When TiIrRhPt in Pmmm (+3% uniaxial strain along [100], other dimensions held) is calculated with DFT (r2SCAN), the lowest zone-center optical phonon frequency (negative if imaginary) is 114.3 cm-1.

When NiAs-type ScTe (-2% biaxial strain parallel to (11-20)) is calculated with DFT-LDA, the electronic density of states near the Fermi level (within about 0.2 eV) is 0.767 states/eV per atom, the strain energy per atom is 8.071 meV per atom and the average in-plane stress (tensile positive) is -2.634 GPa.

We ran rev-vdW-DF2 on Nb2MoPd in P4/mmm, No. 123 and found that its mean atomic volume is 17 Å^3/atom.

When Zr2Ti3Ir in R-3m, No. 166 is calculated with DFT (PBEsol), the enthalpy of formation is -0.5 eV atom⁻¹.

We ran MACE-MPA-0 (machine-learned potential) on SrNi2As2 in I4/mmm, No. 139 (-1.5% biaxial strain parallel to (100)) and found that its mean atomic volume is 18 Å^3/atom.

We ran DFT (PBEsol) on Al4PAs2Sb in P-4m2, No. 115 (fixed Ga4PAs2Sb cell) and found that its lowest zone-center optical phonon frequency (negative if imaginary) is 60.81 cm-1.

We ran DFT (PBEsol) on Li2ThPbSe4 in P2/m, No. 10 and found that its hole effective mass (harmonic mean over directions) is 0.553 m_0, its Voigt–Reuss–Hill shear modulus is 19.86 GPa, its polycrystalline Young's modulus (Hill) is 51.01 GPa, its ν_VRH is 0.284 and its isotropic aggregate VP is 3.178 km/s.

When NbFeNiGa in I-4m2, No. 119 is calculated with DFT-LDA, the electronic density of states near the Fermi level (within about 0.4 eV) is 0.938 states/eV per atom, the electron spin polarization in an energy window around EF is -1.51 % and the maximum spin magnetic moment on a single atom is 0.718 μ_B.